Computed values

Q: What does r2SCAN+rVV10 give for the band of the umbrella of CH3 bonded to N (3 modes per cell) at the reacting site after the step O-H* + Hf(NEtMe)4 → O-Hf(NEtMe)3* + HNEtMe on a-SiO2 (4.1 OH/nm²) (1.5 nm² per periodic cell) (remark: such values missed their lab check in r2SCAN+rVV10; one small patch, and a learned potential made the glass; the product may have lower forms)?
A: The ω_harm (lowest mode of the band) is 1432 cm-1 and the maximum harmonic wavenumber among the band's modes is 1444 cm-1.

Task: estimate the r2SCAN+rVV10 result for the band of the antisymmetric Ge-H stretch of GeH3 bonded to Ge (2 modes per cell) at the reacting site after the step GeH4(g) → GeH3* + H* (at the two atoms of one dimer (bare Ge and bare Ge)) on Si(001)-(2×1) slab with the remaining surface sites passivated by hydrogen (2.4 nm² per periodic cell) (remark: the product may have lower forms).
Answer: ω_harm (lowest mode of the band) 2136 cm-1 and maximum harmonic wavenumber among the band's modes 2143 cm-1

Task: estimate the r2SCAN+rVV10 result for the band of the antisymmetric Si-N stretch of N bonded to Hf and two Si (3 modes per cell) at the reacting site after the step HfCl4 → HfCl3* + Cl* on clean β-Si3N4(0001) surface (1.5 nm² per periodic cell) (remark: such values missed their lab check in r2SCAN+rVV10; the product may have lower forms).
Answer: ω_harm (lowest mode of the band) 952 cm-1, maximum harmonic wavenumber among the band's modes 974 cm-1, harmonic wavenumber ν̃ probed by a surface-normal electric field 954 cm-1 and IR frequency in the harmonic approximation, with the E-field along the surface 969 cm-1